Calculated properties

| Compound | Symmetry | Functional | Remark | Result | measured |
|---|---|---|---|---|---|
| Sr12(O2)13 | P-1 | r²SCAN | - | ΔH_f -2.0 eV per atom | - |
| CsLiZn2Br6 | P1 | DD-RSH-CAM with spin-orbit coupling | - | calculated band gap 6.6 eV | - |
| LaPdHg | P-62m | r²SCAN | - | volume 24 Å3/atom | - |
| Ag2VO4 | Cmcm | r²SCAN | the magnetic order is undecided | largest atomic magnetic moment 0.32 Bohr magnetons; magnetisation μ_0M 0.00 T; absolute value of the spin polarization at E_F 0.0 %; energy change from FM to the most stable non-FM ordering -3.4 meV per magnetic atom | - |
| SrCa2SnS4 | R-3m | r²SCAN | - | magnetization M 0.0 Bohr magnetons per atom | - |
| RuCl2F2 | Pbam | r2SCAN+rVV10 | - | density 4.01 g/cm^3; cohesive energy E_c 3.63 eV per atom | - |
| HgCl | Fdd2 | HSE06 | - | calculated band gap 3.6 eV | HgCl (I4/mmm): band gap = 3.5 eV |
| Li5Ni2F12 | P1 | r2SCAN+U | - | calculated band gap 1.3 eV | - |